Computed values

When the (100) facet of orthorhombic Ni2PI (#31) (7.0 Å thin film) is calculated with DFT-PBE, the surface energy is 0.1 J/m². We ran PET-MAD-S 1.6 (machine-learned potential) on the (100) facet of monoclinic RuIr5 (#12) (6.6 Å thin film) and found that its surface energy is 2.5 J/m². When the (11-20) surface of BeTiCTe (R3m) (6.7 Å film) is calculated with DFT-PBEsol (remark: doubtful: the cells may differ in a second way, such as a distortion that only some of them made, so their differences needn't come from the stated change), the surface energy is -0.6 J/m². We ran SevenNet-l3i5 (machine-learned potential) on the (110) surface of SnSiO4 (C2221) (10.2 Å film) and found that its surface energy is 0.4 J/m². When the (001) surface of rock-salt SrS (Fm-3m) (17.7 Å film) is calculated with DFT-PBEsol (remark: doubtful: it includes the strain energy of another functional's geometry), the surface energy is 0.4 J/m². We ran DFT-PBEsol on the (100) facet of D023 ZrAl3 (10.0 Å thin film) and found that its surface energy is 1.9 J/m². When the (11-20) facet of rhombohedral ordered AlP0.5As0.5 (#166) (5.5 Å thin film) is calculated with DFT-PBE, the surface energy is 0.9 J/m². When the (010) surface of Pb4SnS5 (Immm) (8.7 Å film) is calculated with DFT-r2SCAN, the surface energy is 0.3 J/m².